Computed values

non-crystalline Si3N4 with 4.3 surface NH2 and 4.3 surface NH per square nanometer, reaction FC6H4NH2 → C6H5FN* + H* (by N-H scission, opening one of the surface's Si-N bonds), 1.16 nm² cell / optB88-vdW//r²SCAN+rVV10 (remark: not checked against measurements; its edge-sharing tetrahedra may be unusually reactive; one patch of a glass that a learned potential made; the slab has a lower form) / reaction energy with the products still adsorbed, referenced to the separated reactants: -0.82 eV
CH3CH2CH2CH(a) → CH3CH2CH2C(a) + H(a) on the Si-terminated (111) face of CoSi2 / RPBE//rev-vdW-DF2 (remark: not checked against measurements) / ΔE_rxn (species adsorbed separately): 0.65 eV
the reaction CH3NH* → CH3N* + H* on Si-terminated C54-TiSi2(111) / RPBE//rev-vdW-DF2 (remark: not checked against measurements) / ΔE_rxn (species adsorbed separately): 0.13 eV
the reaction Ru(C6H6)(chd)* + O* → Ru(C6H6)* + cyclo[CH(O)CH2CH2CHCHCH]* on Ru(10-15), chd: 1,3-cyclohexadiene / rev-vdW-DF2 (remark: this method puts whole depositions too far uphill) / ΔE_rxn (species adsorbed separately): -0.80 eV
reaction Ti(CH3)2Cp2* → Ti(CH2)(CH3)Cp2* + H* on Al-terminated Al3Ti(110) / rev-vdW-DF2 (remark: this method puts whole depositions too far uphill) / ΔE_rxn (species adsorbed separately): -0.22 eV
amorphous SiO2 film surface with an areal OH density of 4.1/nm², reaction BuPO3H2 → O2P(OH)Bu* + H* (by O-H scission, opening one of the surface's Si-O bonds; BuPO3H2 = butylphosphonic acid), 1.45 nm² cell / r²SCAN+rVV10 (remark: not checked against measurements; one patch of a glass that a learned potential made; the slab has a lower form) / ΔE, separated reactants → adsorbed products, annealed surface: -1.45 eV
reaction Mo(PhMe)* → Mo(cyclo[C(CH2)CHCHCHCHCH])* + H* on Mo(110) / optB88-vdW//rev-vdW-DF2 (remark: this method puts whole depositions too far uphill) / ΔE_rxn (species adsorbed separately): -0.65 eV
scission of surface-bound Ti(CH3)(NH)Cl3 into surface-bound Ti(NH)Cl3 and CH3 on the N/Ti termination of TiN(100) / rev-vdW-DF2 (remark: this method puts whole depositions too far uphill) / ΔE_rxn (species adsorbed separately): -0.51 eV
NH* dissociation into H* and N* on Rh(111) with 6.0 preadsorbed NH per nm², 1.01 nm² cell / rev-vdW-DF2 (remark: not checked against measurements; the layer rearranges into a higher form than its reference, and a lower one may exist) / ΔE_rxn (species adsorbed separately): 0.09 eV
reaction Al(C2H5)(dmap)* → Al(dmap)* + C2H5* on Al/Ni-terminated NiAl(110), dmap: 1-dimethylamino-2-propoxide / r²SCAN+rVV10//rev-vdW-DF2 (remark: this method puts whole depositions too far uphill) / ΔE_rxn (species adsorbed separately): 0.91 eV
scission of surface-bound Al(C2H5)3 into surface-bound Al(C2H5)2 and C2H5 on the Al/Ir termination of IrAl(110) / rev-vdW-DF2 (remark: this method puts whole depositions too far uphill; a bond is so stretched that an adsorbate may be little more than its pieces) / ΔE_rxn (species adsorbed separately): -0.47 eV
the reaction Ta(NH3)F2* → TaF2* + NH3* on N-terminated ε-TaN(10-11) / RPBE//rev-vdW-DF2 (remark: this method puts whole depositions too far uphill) / ΔE_rxn (species adsorbed separately): -0.44 eV